Calculated properties

## Pb3HfTi2O9 in Cmmm
DFT-PBEsol results
V/N: 12.7 Å³/atom

## ZrNbO4 in P21
SevenNet-0 (machine-learned potential) results
V/N: 11.7 Å³/atom

## güggenite (MgCu2O3), (001) in-plane biaxial strain of -1.5%
DFT-PBE results
electronic density of states near the Fermi level (within about 0.4 eV): 0.350 states/eV per atom

## WMoSe6 in P4mm
DFT-PBE results
computed band gap: 0.00 eV